DFT results

r2SCAN-D4/SMD//B3LYP-D4 with 12 explicit outer waters run on reaction of [Fe(NH3)3(H2O)3]²⁺ with NH3 in water to give [Fe(NH3)4(H2O)2]²⁺ and H2O (remark: the same calculation in ωB97M-V/SMD missed its lab check; the method's mean absolute error on like measurements is 1.9 log units; a species may have a lower form) finished: log10 of the binding constant at 25 °C = 1.3
ωB97M-V//ωB97X-D3(BJ) run on gaseous La(SiH3)Cl2, name: dichloro(silyl)lanthanum finished: Si 3p share of the orbital emptied by vertical ionization = 59 %, La 5d share of the orbital emptied by vertical ionization = 13 %, H 1s share of the orbital emptied by vertical ionization = 9 %, La 6s share of the orbital emptied by vertical ionization = 6 %, Si 3s share of the orbital emptied by vertical ionization = 5 %, share of the orbital emptied by vertical ionization that lies outside the free atoms' occupied shells = 5 %
r2SCAN+rVV10 run on silicon dangling bond with two Si neighbors and one O neighbor, near the interface of a HfO2/SiO2 bilayer on Si(001), 0.5 Å into the Si from interface 4, the lower (001) face of Si against SiO2, total charge 0, reaction: Si-H + H2S → Si-SH + H2 (remark: one path at one site in one model; not checked against measurements) finished: forward barrier = 1.55 eV
LDA run on wurtzite AlN with Sc on 25% of the cation sites, (0001) film at +3% biaxial strain, one quasi-random Al36Sc12N48 cell, single domain (remark: not checked against measurements) finished: piezoelectric constant d33,f of a clamped film (along its normal) = 24.90 pm/V
r2SCAN run on Ta at the [1-10] Σ11 (113) symmetric tilt grain boundary in bcc Mo, replacing the least crowded molybdenum atom, one solute atom for every 0.99 nm² (remark: this method missed its lab check) finished: segregation energy from a substitutional site in bulk Mo (negative if bound) = -0.42 eV
ωB97M-V//ωB97X-D3(BJ) run on product complex of the gas-phase reaction WF6 + Si(OH)(OSiH3)3 → W(OSi(OSiH3)3)F5 + HF, singlet; second reactant: a molecular model of a lone silanol; surface modeled: silica (remark: not checked against measurements) finished: enthalpy at 298 K relative to the separated reactants = -41.4 kJ/mol
HSE06 on r2SCAN+rVV10 geometries run on a free-standing (110) film of 4 cation layers cut from non-polar orthorhombic (Pbcn) ZrO2, indexed on a 5.0 × 5.6 × 5.2 Å cell, bare (remark: this method missed its lab check; the Pbcn crystal isn't quite a minimum; it may have no barrier to the lower form; only metastable; the k-mesh can miss a band edge) finished: ionisation energy (from the bulk band edge, mean of both faces) = 7.29 eV
a collision-limit estimate on ωB97M(2)//PBE0-D3(BJ) with Lindemann falloff run on gas-phase reaction N2 → 2 N (remark: not checked against measurements) finished: log10 of an upper bound on the rate constant in s⁻¹ (300 °C, in 100 Pa of N2) = -78.2
r2SCAN+rVV10//rev-vdW-DF2 run on CH3CCH on the Mo/Si-terminated (110) surface of tetragonal MoSi2 (remark: the same calculation in rev-vdW-DF2 missed its lab check on binding energies) finished: harmonic free energy of adsorption at 10 Pa (200 °C) = -1.78 eV, harmonic free energy of adsorption at 10 Pa (300 °C) = -1.50 eV, harmonic free energy of adsorption at 10 Pa (400 °C) = -1.23 eV
r2SCAN+rVV10 run on BuSH adsorbed on α-quartz SiO2(0001) with 9.7 geminal silanols per nm², 0.70 intact molecules per nm² finished: deformation energy of the surface = 0.24 eV, deformation energy of the adsorbate = 0.01 eV, interaction energy of the deformed adsorbate and surface = -0.76 eV, nonlocal dispersion term of the adsorption energy = -0.27 eV
RPBE on rescaled rev-vdW-DF2 geometries run on one ruthenium atom incorporated on the nickel sublattice of NiAl at 0.2 Å below the Al/Ni-terminated (110) face (remark: the same calculation in rev-vdW-DF2 missed its lab check on pure metals) finished: substitution energy (Ru taken from solid Ru, Ni returned to ferromagnetic solid Ni) = 0.11 eV, segregation energy (from the like site 4.2 Å deep, negative if this site is favored) = 0.17 eV
r2SCAN run on V2IrB2 (#58), after r2SCAN structural relaxation, unit cell with c < a < b finished: product ρλ of resistivity and mean free path (constant mean free path, along a) = 20.2 ×10⁻¹⁶ Ω m², product ρλ of resistivity and mean free path (constant mean free path, along b) = 14.2 ×10⁻¹⁶ Ω m², product ρλ of resistivity and mean free path (constant mean free path, along c) = 9.78 ×10⁻¹⁶ Ω m², product ρλ of resistivity and mean free path (constant mean free path, from the conductivity's mean over directions) = 13.5 ×10⁻¹⁶ Ω m²